Within PBEsol, Pb₂Mg₂SSe₃ in No. 99 (+3% biaxial strain parallel to (110)) is found to have a direction-averaged hole mass mh (harmonic mean) of 0.244 m₀, a strain energy of 15.64 meV atom⁻¹ and a ⟨σ∥⟩ (tension positive) of 3.171 GPa.
Within LDA, fcc Ar in No. 225 (remark: doubtful) is found to have a direction-averaged hole mass mh (harmonic mean) of 1.709 m₀.
Within r2SCAN, Al4ZrTi2O12 in R-3 (remark: doubtful) is found to have a direction-averaged hole mass mh (harmonic mean) of 1.648 m₀.
C₆H₈O₄ in No. 1 (pressure: 3 GPa) was studied in rVV10 (remark: doubtful), where its direction-averaged hole mass mh (harmonic mean) equals 4.029 m₀.
SiO₂ in No. 182 was studied in mBJ (remark: doubtful), where its direction-averaged hole mass mh (harmonic mean) equals 2.140 m₀.
ScGaTa2O8 in Cm was studied in PBEsol (remark: doubtful), where its direction-averaged hole mass mh (harmonic mean) equals 2.834 m₀.
Within LDA, Mg₂HgZn₂Te₅ in No. 160 is found to have a direction-averaged hole mass mh (harmonic mean) of 0.196 m₀.
Within LDA, Hf₂Zr₂S₅Se₃ in No. 6 (shear strain of +1.5% between the [100] and [010] directions) is found to have a direction-averaged hole mass mh (harmonic mean) of 0.254 m₀.